crystal; case; method; remark; result
a-InZnO (In:Zn = 5:1); "In atom (bonded to 7 O; to 6 O without the defect; 3.19 Å from the defect) at an O vacancy holding one H (charge -1; as H on metal; the missing O was bonded to 3 In; nearest metals In at 1.9 Å, In at 2.0 Å, In at 2.4 Å, In at 2.7 Å and Zn at 4.0 Å)"; r²SCAN; "not checked against measurements; a learned potential made the glass; the structure isn't a minimum in HSE06; it may ionize in a larger cell; metals trap two of the electrons, and in HSE06 such forms are almost never as stable as charge +1; without the cell's charged background, about 0.2 eV higher per unit of positive charge; with the core hole its sign may differ"; "In 1s BE shift (initial state only) vs. mean In BE of the defect-free film 0.23 eV; initial-state In 1s core-level binding energy shift relative to the same atom in the defect-free structure -0.15 eV"
hydroxylated α-Al2O3(0001), with 15.3 bridging OH per nm²; "band of the Al-O stretch of OH bonded to two Al (mixed with the bend of OH bonded to two Al; motion of the slab's own bonds; the higher in wavenumber of 2 such; one mode per cell) at the reacting site after the step O-H* + MoOCl4 → O-MoOCl3* + HCl, 1.4 nm² cell"; rev-vdW-DF2; the product may have lower forms; mean length of the bonds involved in the stretch 1.789 angstrom